## Co-Rh-Zn compound CoRh6Zn [C2/m]
r²SCAN results
bulk modulus B: 243 GPa